[GGA-PBEsol] orthorhombic MnCo3Al2 [Cmmm, No. 65], under 8 GPa: magnetic moment per atom = 0.68 Bohr magnetons per atom
[OFR2] cubic MnCu4In [F-43m, No. 216], parallel magnetic moments: magnetic moment per atom = 0.68 Bohr magnetons per atom
[HSE] cubic Cr3Co [Pm-3n, No. 223]: magnetic moment per atom = 0.74 Bohr magnetons per atom
[r²SCAN+rVV10] tetragonal Co6PtPd [P4/mmm, No. 123]: magnetic moment per atom = 1.53 Bohr magnetons per atom